* β-Ga$_2$O$_3$ in C2/m, Ir$_{Ga}$ defect, oct. Ga site, charge state 0: r2SCAN off-center displacement of Ir 0.08 Å